Simulation summary

## Zn6SSe3Te2 (P3m1)
HSEsol results
theoretical band gap: 1.29 eV